Simulation summary

Task: estimate the SevenNet-0 (machine-learned potential) result for a Zr_Nb center in Nb₄O₅ [No. 137] (sublattice concentration 1/16).
Answer: energy of substitution -1.74 eV

Q: What does r²SCAN-L give for a Mo_V center in V₂WB₆ [No. 191] (sublattice concentration 1/6) (remark: doubtful: it includes the strain energy of another functional's geometry)?
A: The energy of substitution is 1.55 eV.

Q: What does mBEEF give for Si substituting for Sn (site 1 of 2) in Ni6AuIn3Sn2 [Pmm2] (1 in 4) (remark: doubtful: it includes the strain energy of another functional's geometry)?
A: The energy of substitution is 0.39 eV.

Q: What does WC give for a Ga_Zn center in SrZn₂ [No. 191] (sublattice concentration 1/24) (remark: doubtful: it includes the strain energy of another functional's geometry)?
A: The energy of substitution is -0.71 eV.

Q: What does HSE06 hybrid DFT give for Ce substituting for Th in Rb2CaThSe4 [P2/m] (1 in 4)?
A: The energy of substitution is 0.46 eV.

Q: What does HSE06 hybrid DFT give for a Ni_Pt center in L12 MnPt₃ [No. 221] (sublattice concentration 1/24)?
A: The energy of substitution is -0.11 eV.

Q: What does r2SCAN meta-GGA give for an Ag_Cd center in chalcopyrite cadmium germanium arsenide (sublattice concentration 1/10)?
A: The energy of substitution is 1.13 eV.

Task: estimate the DFT (PBEsol) result for a P_Si center (site 4 of 8) in SnGeSi₄ [No. 6] (sublattice concentration 1/16).
Answer: energy of substitution 0.32 eV

Q: What does r2SCAN meta-GGA give for a Se_P center in Ba₄P₂S [No. 141] (sublattice concentration 1/8)?
A: The energy of substitution is -1.44 eV.

Q: What does r²SCAN+D4+SOC give for P substituting for Se (3-fold site) in Se2Cl [C2/m] (1 in 24) (remark: doubtful: it includes the strain energy of another functional's geometry)?
A: The energy of substitution is 0.08 eV.

Task: estimate the rev-vdW-DF2 result for Nb substituting for Ru in Ru2Al3 [I4/mmm] (1 in 10) (remark: doubtful: it includes the strain energy of another functional's geometry).
Answer: energy of substitution 1.59 eV

Q: What does DFT (PBEsol) give for Cr substituting for Fe in FePt3 [P4/mmm] (1 in 8)?
A: The energy of substitution is -0.07 eV.

Task: estimate the HSE06 hybrid DFT result for a Ti_Fe center in tavorite FeSO₄F [No. 15] (sublattice concentration 1/4) (remark: not the ground state; doubtful: it includes the strain energy of another functional's geometry).
Answer: energy of substitution -3.91 eV

Q: What does r2SCAN meta-GGA give for a Bi_Te center in Sc₂Se₂Te [No. 71] (sublattice concentration 1/9)?
A: The energy of substitution is 2.07 eV.

Task: estimate the r²SCAN+D3(BJ) result for a Pb_In center (next to 2 As and 2 Sb) in In₃Al₃As₄Sb₂ [No. 8] (sublattice concentration 1/9) (remark: doubtful: it includes the strain energy of another functional's geometry).
Answer: energy of substitution 1.32 eV

Q: What does r2SCAN meta-GGA give for a Si_C center (next to 2 Ge and 2 Sn) in ordered Sn₀.₅Ge₂.₅C [No. 8] (sublattice concentration 1/8)?
A: The energy of substitution is -0.61 eV.

Q: What does r²SCAN+SOC give for an Ag_Zn center (4-fold site) in La₂ScZn₃Ga₄ [No. 21] (sublattice concentration 1/9) (remark: doubtful: it includes the strain energy of another functional's geometry)?
A: The energy of substitution is 0.25 eV.

Q: What does SOGGA give for a Mg_Ca center (8-fold site) in Ca₂Ir₂GaSi [No. 99] (sublattice concentration 1/8) (remark: doubtful: it includes the strain energy of another functional's geometry)?
A: The energy of substitution is 0.60 eV.

Q: What does r²SCAN+rVV10 give for a B_Si center (site 3 of 5) in ordered Sn₀.₁₈₇₅Si₀.₃₁₂₅Ge₀.₅ [No. 6] (sublattice concentration 1/10)?
A: The energy of substitution is 1.11 eV.

Q: What does BEEF-vdW give for a Ta_Ti center in TiNb₂Mo₅ [No. 139] (sublattice concentration 1/4) (remark: doubtful: it includes the strain energy of another functional's geometry)?
A: The energy of substitution is -0.17 eV.

Task: estimate the PET-OMat-S (machine-learned potential) result for Ru substituting for Fe in FeCoPt2 [Cmmm] (1 in 8).
Answer: energy of substitution 0.93 eV

Task: estimate the r2SCAN meta-GGA result for Au substituting for V (site 1 of 3) in V5S8 [C2/m] (1 in 10) (remark: doubtful).
Answer: energy of substitution 3.75 eV

Q: What does HSE06 hybrid DFT give for Al substituting for Ga (site 2 of 2) in InGa3As2Sb2 [C2] (1 in 12)?
A: The energy of substitution is -0.20 eV.

Task: estimate the vdW-DF2 result for a Sb_Co center in L12 TaCo₃ [No. 221] (sublattice concentration 1/24) (remark: doubtful).
Answer: energy of substitution 1.72 eV

Q: What does MACE-MPA-0 (machine-learned potential) give for a Hf_Nb center (site 5 of 5) in ordered NbAs₀.₅P₀.₅ [No. 5] (sublattice concentration 1/16)?
A: The energy of substitution is -0.43 eV.

Q: What does DFT-LDA give for a Li_Cu center (next to 2 Ag and 10 Cu) in NiAg₂Cu₅ [No. 47] (sublattice concentration 1/20) (remark: doubtful: it includes the strain energy of another functional's geometry)?
A: The energy of substitution is -0.34 eV.

Task: estimate the DFT-LDA result for a Br_S center (site 2 of 4) in MnSb₂S₄ [No. 2] (sublattice concentration 1/16) (remark: not the ground state; doubtful: it includes the strain energy of another functional's geometry).
Answer: energy of substitution 0.37 eV

Task: estimate the PET-OMAD-S (machine-learned potential) result for a Cd_Cu center in Pt₃AgCu₂Al₂ [No. 47] (sublattice concentration 1/8).
Answer: energy of substitution 0.58 eV

Q: What does DFT (PBEsol) give for a Zr_Hf center in HfNb₂C₂ [No. 12] (sublattice concentration 1/7)?
A: The energy of substitution is 0.01 eV.

Task: estimate the DFT (PBEsol) result for an Au_Pd center in TiPd₂ [No. 139] (sublattice concentration 1/18).
Answer: energy of substitution -0.01 eV

Task: estimate the TM result for a Ge_Si center (site 6 of 6) in PdSi₃P₂ [No. 1] (sublattice concentration 1/18) (remark: doubtful: the cell isn't fully relaxed).
Answer: energy of substitution 0.33 eV

Task: estimate the DFT-LDA result for a Cl_S center (5-fold site) in RbUCuS₃ [No. 63] (sublattice concentration 1/18) (remark: doubtful: it includes the strain energy of another functional's geometry).
Answer: energy of substitution 0.17 eV